| Crystal | Space group | Case | Method | Average displacement of first-nearest-neighbor atoms away from the defect site [angstrom] | Maximum change in position of a host atom [angstrom] |
|---|---|---|---|---|---|
| monoclinic Ge$_{5}$Si | No. 8 | neutral Ge antisite on the Si site (GeSi), biaxial ε$_{∥}$ = +1.5% in (11$\bar{2}$0) ({110} in cubic indices), 24 atoms/cell | DFT (PBE) | 0.038 | 0.045 |